Computed values

P substituting for N (next to 2 Ti and 4 Zr) in Ti2ZrCN2 in I4mm (1 in 10) was studied in PBEsol, where its N(E) within ~0.4 eV of EF equals 0.337 states/eV per atom. Within PBE, the (001) surface of ScAlN2 in I41/amd (8.3 Å film) is found to have an electron affinity χ of 2.38 eV. the WTiO5(100) surface in Pmn21 (3.8 Å slab) was studied in r2SCAN, where its surface energy equals 0.55 J/m². Within PBEsol, a neutral missing indium atom (v_In) in CuPt-ordered GaInAs2 (relative to the pure elements, supercell of 28 atoms) is found to have a ΔEf of 2.90 eV. Within PBE, the Si5C(100) surface in Imm2 (5.3 Å slab) (remark: doubtful: it includes the strain energy of another functional's geometry) is found to have a surface energy of 1.39 J/m². Within PBEsol, the IrSbTe(100) surface in Pca21 (12.8 Å slab) is found to have an electron affinity χ of 4.68 eV. A neutral Zr-on-Nb antisite in ZrNbO4 in P-4m2 (24-atom cell) was studied in r2SCAN, where its N(E) within ~0.4 eV of EF equals 0.408 states/eV per atom. Nitrogen incorporated on the germanium sublattice (N_Ge) in GeSi7 in R3 (1 out of 4) was studied in PBEsol, where its cell parameter a equals 9.217 angstrom, its lattice parameter c equals 5.678 angstrom, its average distance from the dopant site to its 4 nearest neighbors equals 1.944 angstrom and its lattice volume change on a per-atom basis equals -4.859 %. AlGa2InO6 in R3 was studied in vdW-DF-cx (remark: doubtful), where its direction-averaged hole mass mh (harmonic mean) equals 1.605 mₑ. Within PBE, a neutral missing nitrogen atom (v_N) (next to 4 Al) in Al2GaN3 in Cmc21 (24-atom supercell) (remark: doubtful) is found to have a net spin magnetization integrated over the cell of 0.466 μ_B and a largest single-site spin moment (m_max) of 0.028 μ_B. the CoMoSi(110) surface in F-43m (5.8 Å slab) was studied in PBEsol, where its total magnetic moment per atom equals 0.00 Bohr magnetons per atom. Within SevenNet-0 (machine-learned potential), ZnCuSe2 in R3m is found to have a V/N of 22.4 Å^3/atom. Within LDA, a sheet of WSSe in P-3m1 (1 layer) (remark: doubtful) is found to have an electron affinity χ of 3.99 eV. the AlCo3Fe2(110) surface in P4/mmm (4.0 Å slab) was studied in PBE, where its total magnetic moment per atom equals 1.57 Bohr magnetons per atom. HYO2 in Pmn21 was studied in AM05, where its calculated energy gap equals 4.84 eV. In2SbP in P-4m2 was studied in revPBE+D3(BJ), where its bulk modulus equals 53 GPa. the molybdenum mononitride(110) surface in I4/mmm (4.0 Å slab) was studied in PBE, where its WF equals 3.66 eV. As measured, MoN (phase not stated) has a work function of 5.33 eV (capacitor top electrode material). A neutral missing cobalt atom (v_Co) in AlCoAg in I4mm (relative to the pure elements, supercell of 27 atoms) was studied in PET-OMat-S (machine-learned potential), where its ΔEf equals 0.37 eV. the GeSiO4(110) surface in C2221 (5.0 Å slab) was studied in PBEsol, where its calculated energy gap equals 4.18 eV. Within EAM (force field), PbMgAg2Pt2 in Imm2 (remark: doubtful: it relaxed to a cell whose proportions differ from the given one's by over 8%) is found to have a V/N of 18.8 Å^3/atom. Within vdW-DF-C09, the Cu4Au(10-11) surface in R-3m (6.9 Å slab) is found to have a N(E) within ~0.2 eV of EF of 0.299 states/eV per atom. Within HSE06, a (101) film of lithium magnesium nitride (about 12 Å thick, with potassium in place of the outermost lithium) is found to have an electron affinity χ of 1.39 eV. the Ni2HfSi2(100) surface in I4/mmm (7.4 Å slab) was studied in PBE (remark: doubtful: it includes the strain energy of another functional's geometry), where its surface energy equals 2.26 J/m². Within PBE+D3(BJ), SnGeS4 in P2/m (remark: doubtful) is found to have a direction-averaged hole mass mh (harmonic mean) of 0.786 mₑ.